Simulation summary

At the SCAN level, rhombohedral Ga₄N₃P (R3m) shows a calculated electronic band gap of 0.00 eV.
According to PBEsol+DMFT, orthorhombic Ag₆CuCo₅ (Cmmm) has a calculated electronic band gap of 0.00 eV.
At the r2SCAN-L level, rhombohedral Al₃In₄PAs₆ (R3m) shows a calculated electronic band gap of 0.73 eV.
According to HSE06, Sn3CuAg2 (R-3c) has a calculated electronic band gap of 0.00 eV.